Simulation summary

DFT (PBE) predicts that a (10-10)-oriented vanadium aluminium carbide MAX phase surface (7.6 Å thick film) has a work function of 4.02 eV.
DFT (r2SCAN) predicts that the (100) surface of Ta2W2CN3 (space group Imm2) (5.8 Å film) has a work function of 4.60 eV.
DFT (PBEsol) gives a (110) thin film of MgTaN2 (film thickness ~9 Å, {100}-oriented with respect to the parent cubic axes, Ca in place of the outermost Mg) a work function of 2.11 eV.
RPBE gives a (100) thin film of PtZnAl4 (approximately 9 Å thick, with Tl on the outermost Al sites) a work function of 3.79 eV.
DFT-LDA predicts that the (010) surface of PdNiSi2 (space group P21/m) (5.1 Å film) has a work function of 4.80 eV.
DFT-LDA gives a 2D sheet of gray arsenic (space group R-3m) (2-layer) (remark: doubtful) a work function of 4.37 eV. Experiment gives As (R-3m) a work function of 3.75 eV (flagged relatively uncertain, photoemission).
DFT (PBEsol) predicts that a (110)-oriented WMoN surface (space group P2/m) (9.9 Å thick film) has a work function of 4.18 eV.
DFT (PBE) gives a (100)-oriented HfTi2 surface (space group C2/m) (10.6 Å thick film) a work function of 3.43 eV.
DFT (r2SCAN) predicts that a (110)-oriented B2 cobalt monoaluminide surface (space group Pm-3m) (18.1 Å thick film) has a work function of 4.91 eV.
DFT (PBEsol) predicts that a (100)-oriented EuRh2As2 surface (space group I4/mmm) (4.0 Å thick film) has a work function of 4.55 eV.
DFT (PBE) predicts that a (11-20)-oriented LiNbO3-type lithium osmate surface (space group R3c) (5.0 Å thick film) has a work function of 5.10 eV.
hybrid DFT (HSE06) predicts that a (001)-oriented FeSi-type ruthenium monosilicide surface (space group P213) (9.4 Å thick film) has a work function of 4.82 eV.
DFT (PBE) gives the (100) surface of NbWSi4 (space group C2/m) (4.0 Å film) a work function of 4.38 eV.
PBE+rVV10L gives the (100) surface of TiVGeSi3 (space group C2) (8.3 Å film) a work function of 4.37 eV.
hybrid DFT (HSE06) predicts that a (0001) film of Bi (about 8 Å thick, with Sn for the outermost Bi) (remark: doubtful: this k-mesh is coarse for a metal) has a work function of 4.32 eV.
DFT-LDA gives the (100) surface of B19 WIr (space group Pmma) (13.3 Å film) a work function of 4.84 eV.